Calculated properties

Calculations on interstitial O at the (11-21)[1-100] symmetric tilt grain boundary in hcp Ti (one O atom per 0.25 nm² of boundary, pulled along its normal at 0 K with the lateral lattice held, 36-site bicrystal 5.1 Å across at its narrowest with boundaries 13 Å apart, strain counted from the clean bicrystal's length, tension positive) with PBEsol (remark: a lower structure of the boundary may exist; the cell's two boundaries interact; the boundary hardly binds this guest, so it's unlikely to reach this coverage) yield a normal stress σ_n (ε = 0%) of -1.4 GPa, a normal stress σ_n (ε = 3%) of 3.9 GPa, a normal stress σ_n (ε = 6%) of 8.1 GPa, a normal stress σ_n (ε = 9%) of 11.0 GPa, a normal stress σ_n (ε = 12%) of 13.6 GPa and a normal stress σ_n (ε = 15%) of 15.6 GPa.
With RPBE//rev-vdW-DF2, we obtain for the N2H4 adsorbate on Ru(10-15) precovered with ethylcyclopentadienyl at an areal density of 1.8 nm⁻² (periodic surface cell of 1.69 square nanometres) (remark: the same calculation in rev-vdW-DF2 missed its lab check on clean surfaces) a chemisorption or physisorption energy (negative if bound) of -0.48 eV.
With r2SCAN, we obtain for substitutional As on the Si site at the NiSi2(111)/3C-SiC(111) coincidence interface (both sides Si-terminated) (solute replacing Si, d = 2.4 Å from the interface plane, solute density 1/1.13 nm⁻², coincidence cell 9:13, twist 13.9°, ε(SiC) = 2.9%, 2.9%) (remark: not checked against measurements; an idealized interface, with no sites tried inside the SiC) a ΔE_seg from a substitutional site in bulk NiSi2 (negative = attractive) of 0.06 eV.
With CCSD(T)//ωB97X-D3(BJ), we obtain for the gas-phase dissociation GeH3(OtBu) → GeH2(OtBu) + H (remark: not checked against measurements) a ΔE_diss(0 K) of 3.54 eV.
Calculations on Al(CH3)Cl2 on Al-terminated D0₂₃-ZrAl3(110) with r²SCAN+rVV10//rev-vdW-DF2 (remark: the same calculation in rev-vdW-DF2 missed its lab check) yield a chemisorption or physisorption energy (negative if bound) of -2.04 eV and a formation energy ΔE_f with respect to solid aluminum and gaseous CH4, HCl and H2 of -3.59 eV.
Calculations on gaseous Sn(OH)(Me-amd) (name: (N,N'-dimethylacetamidinato)(hydroxo)tin) with binary-encounter-Bethe (BEB) theory on Hartree-Fock orbitals with an ωB97M-V threshold (remark: not checked against measurements) yield a total electron impact ionisation cross-section at 8 eV of 0.0129 Å².
With optB86b-vdW on r²SCAN geometries, we obtain for interstitial Ir in MoC [P-6m2] (remark: not checked against measurements; it pushes an atom of C off its site) an E_sol(Ir) vs. bulk Ir of 9.50 eV.
Calculations on the oxygen-zirconium pair (O_i–Zr_Hf) in baddeleyite-type HfO2 (charge +1, spin 1/2, about C1 symmetry, nucleus: O with 1 O at 1.37 Å, 1 Zr at 2.18 Å and 2 Hf at 2.58 to 2.78 Å, part of the defect and with the most spin) with r²SCAN on HSE06 geometries (remark: this charge is never the stable one; the sign means little, as η is near 1) yield an electric quadrupole interaction constant eQV_zz/h of O-17 of 13.7 MHz.
With r²SCAN+rVV10, we obtain for a top Fe atom (originally bonded to 5 O) carrying 1 OCH3 (the surface has 1 H on its O atoms) on adsorbate-free α-Fe2O3(01-12) (in-plane supercell area: 1.35 nm2) a Bader charge of the Fe atom of 1.82 e, a combined Bader charge of the ligands of -0.60 e, a displacement of the Fe atom toward the vacuum of 0.31 Å, a d_min(Fe–surface) of 1.89 Å and a residual coordination number of the Fe atom to the surface of 5.
With binary-encounter-Bethe (BEB) theory on G0W0 levels//ωB97X-D3(BJ), we obtain for gaseous TeO2F2 (name: difluorodioxotellurium) (remark: this method missed its lab check) a peak total electron-impact ionisation cross-section of 8.66 Å².
Calculations on the reactant complex of the gas-phase protolysis Hf(N(CH3)2)3Cp + N2H4 → Hf(N(CH3)2)3(NH2NH) + CpH (2S+1 = 1) with PBE0-D3(BJ)//ωB97X-D3(BJ) (remark: not checked against measurements) yield a relative enthalpy at 298 K (vs. separated reactants) of -35.8 kJ/mol.
Calculations on O_i near the SiO2/4H-SiC(11-20) interface (1.4 Å into the 4H-SiC from interface 1, bonded to 2 Si at charge +2, bonded to 3 Si at charge -2) with r2SCAN (remark: one site in one model; includes a wider rearrangement of the stack; the defect moves or rebonds away from this site; the same calculation in HSE06 missed its lab check) yield a U_eff = E(q+1) + E(q−1) − 2E(q) at q = -1 of -0.23 eV.